HSE06 gives orthorhombic Pt1 S1 Si1 (Pbca) a calculated electronic band gap of 1.9 eV.